Calculated properties

Within LAK, O on N's site in a stack of monoclinic HfO2(001) between TiN(111) electrodes (3.5 Å inside the electrode from interface 1, at a site bonded to 6 Ti, 6.3×10¹³ per cm²) (remark: one site in one model) is found to have a net atomic charge of O from Bader analysis of -1.47 e.